Q: What does DFT-r2SCAN give for LiOsO2F2 (No. 113)?
A: The formation energy is -1.99 eV per atom.

Task: estimate the PBE0 result for norsethite BaMg(CO3)2 (No. 167).
Answer: calculated least direct gap 7.14 eV, density 3.79 g/cm³ and energy above competing phases 1 meV/atom
As measured, BaMg(CO3)2 (norsethite) has a density of 3.838 g/cm³ (298 K, X-ray cell volume).

Q: What does DFT-HSE06 give for Li7Lu8AuO16 (No. 6)?
A: The calculated band gap is 4.80 eV.

Task: estimate the DFT-r2SCAN result for pseudobrookite-type MgTi2O5.
Answer: shear modulus 79 GPa and Young's modulus 207 GPa
When it is measured, the Young's modulus is 250 GPa (298 K).